Computed values

* Ru2CoAl2 in I4/mmm, (001) surface, 7.0 Å film: HISS magnetization M 0.55 Bohr magnetons per atom
* rhombohedral CaIrO3 (calcium iridate) in R-3, (0001) slab, film thickness 14.5 Å: HSE06 magnetization M 0.20 Bohr magnetons per atom
* (11-20)-oriented corundum-type vanadium sesquioxide surface, film thickness 7.2 Å: PBEsol (remark: doubtful: the cells may be in different spin or electronic states, so their differences needn't come from the stated change) magnetization M 0.13 Bohr magnetons per atom
* NiC4N2H8O4 in C2/m: HSE06 magnetization M 0.11 Bohr magnetons per atom
* Fe2Co3Ni2 in R3m, (11-20) surface, 6.2 Å film: r2SCAN magnetization M 1.88 Bohr magnetons per atom
* monoclinic Mo2W2ReS9Te in Cm: rVV10 magnetization M 0.04 Bohr magnetons per atom
* PtNi5 in P-3m1: r2SCAN magnetization M 0.69 Bohr magnetons per atom
* (001)-oriented perovskite InCrO3 surface, film thickness 7.7 Å: HSE06 (remark: not the ground state) magnetization M 0.60 Bohr magnetons per atom
* (110)-oriented monoclinic Co2Ge3O8 surface in C2/m, film thickness 14.7 Å: HSE06 magnetization M 0.46 Bohr magnetons per atom
* (110)-oriented tetragonal Co4ZnGa3 surface in P4/mmm, film thickness 4.0 Å: HSE06 magnetization M 0.86 Bohr magnetons per atom
* (100)-oriented tetragonal Li2EuGeS4 surface in I-42m, film thickness 6.5 Å: r2SCAN magnetization M 0.88 Bohr magnetons per atom
* Zr5VRu4 in P4/mmm, (110) surface, 6.8 Å film: r2SCAN magnetization M 0.32 Bohr magnetons per atom
* Ir2Pt, (010) film, about 12 Å thick, with Co for the outermost Ir: PBEsol+SOC magnetization M 0.33 Bohr magnetons per atom
* (100)-oriented tetragonal LaRuFeP2 surface in I-4m2, film thickness 3.9 Å: PBEsol magnetization M 0.30 Bohr magnetons per atom
* CaRuO3 in Pnma, (001) surface, 7.9 Å film: HSEsol magnetization M 0.40 Bohr magnetons per atom
* (10-10)-oriented hexagonal Zr2Co3Al surface in P63/mmc, film thickness 4.4 Å: HSE03 magnetization M 0.98 Bohr magnetons per atom